{"compound": "rhombohedral YScO3", "space_group": "R3c, #161", "method": "SOGGA", "calculated min. direct gap [eV]": 4.514}
{"compound": "Ag3BiSe4", "space_group": "C2/m", "method": "MACE-MPA-0 (machine-learned potential)", "compression modulus [GPa]": 48}
{"compound": "rhombohedral KLaTe2", "space_group": "R3m, #160", "method": "PBE0", "calculated min. direct gap [eV]": 3.555}
{"compound": "KRbLi2ZrTe4", "space_group": "P2", "method": "LDA", "enthalpy of formation [eV/atom]": -1.03}
{"compound": "V3Pd2", "space_group": "I4/mmm", "method": "vdW-DF3-opt1", "V/N [Å³/atom]": 13.7}
{"compound": "tetragonal YGaGe2", "space_group": "P4/mmm, #123", "method": "PBEsol", "enthalpy of formation [eV/atom]": -0.53}
{"compound": "monoclinic HfZrCo2Cd", "space_group": "C2, #5", "method": "PBEsol", "density of states within about 0.4 eV of the Fermi energy [states/eV per atom]": 0.898, "highest zone-center phonon frequency of the computed cell [1/cm]": 259.8}
{"compound": "rhombohedral TaTe2", "space_group": "R3m, #160", "method": "HSE06", "density of states within about 0.2 eV of the Fermi energy [states/eV per atom]": 0.717, "mean Fermi velocity ⟨vF⟩ [10⁵ m/s]": 3.274}
{"compound": "hexagonal HfNiGe", "space_group": "P6_3mc, #186", "method": "PBEsol+DMFT", "maximum long-time d-shell magnetic moment in the paramagnetic phase [μ_B]": 0.011, "maximum short-time (τ = 0) d-shell moment [μ_B]": 1.012, "quasiparticle mass enhancement": 1.118}
{"compound": "Lu3Pd6Ag2Au", "space_group": "C2/m", "method": "HSE06", "V/N [Å³/atom]": 17.4}
{"compound": "NbCu2", "space_group": "Immm", "system": "on the lattice of NbPd2", "method": "PBEsol", "remark": "without LO-TO splitting", "highest Γ-point phonon frequency [1/cm]": 176}
{"compound": "W2AlInO8", "space_group": "Cm", "method": "PBEsol", "vt (polycrystal) [km s⁻¹]": 3.654, "Debye characteristic temperature from elastic data [K]": 548.0}